Calculated properties

Calculations on a surface Ga atom (bonded to 5 O; 4.4 Å below the adsorbate-free surface's top heavy atom) beside intact adsorbed TiCl4 on InGaZnO4 (amorphous, 6.9 surface OH per nm²) (coverage 0.86 per nm²) with HSE06 ΔSCF on r²SCAN+rVV10 geometries (remark: its lab check passed, but had no case like this; one small patch, and a learned potential made the glass; the surface is metastable, as it has a lower form; a bond of the surface opens) yield a Ga 2p3/2 chemical shift referenced to the substrate's own Ga 2p3/2 line of 0.44 eV.